According to r2SCAN, orthorhombic Cu₃TaAs₂I₂ in Cmm2 has a volume per atom of 25.5 Å^3/atom.
According to PBE+D3(BJ), Al2NP in R3m has a volume per atom of 14.9 Å^3/atom.